Computed values

Formula & Space group & System & Functional & Distance from the Ge atom to its nearest neighbour, Te (charge +2) [Å] & Displacement of the Ge atom from the lattice site (charge +2) [Å] & Distance from the Ge atom to its nearest neighbour, Te (charge 0) [Å] & Displacement of the Ge atom from the lattice site (charge 0) [Å] \\
\hline
Mg3CdTe4 & P-43m & Ge on Mg's site, an ordered alloy & hybrid DFT (HSE06) & 2.62 & 0.02 & 2.89 & 0.01 \\